{"compound": "Rb₃BrCl₂", "space_group": "P4/mmm, No. 123", "method": "PBEsol's bands and phonons, by Fröhlich's formula", "Fröhlich coupling constant α of the more strongly coupled carrier": 10.8}